First-principles data

CuHg2GaS4 (I-4) by r²SCAN+D3(BJ)-ATM -> average volume per atom 21.7 Å3/atom